Simulation summary

compound; space group; theory; result; experimental value
MoSi2-type Au₂Al; -; r²SCAN; calculated band gap with SOC 0.00 eV; Au2Al (phase not stated): band gap 0 eV (metallic, no gap)
NiCuZn₂; No. 65; r²SCAN; maximum ρλ over the transport axes 11.2 ×10⁻¹⁶ Ω m²; -
Co4Ni7Rh; P-1; r²SCAN; "volume magnetization μ0M 1.20 T; spin polarisation P(EF) -64 %"; -
ZrIrPdAl; No. 216; r²SCAN; "R at λ = 450 nm 34 %; R at λ = 550 nm 38 %; R at λ = 633 nm 41 %; R at λ = 650 nm 43 %"; -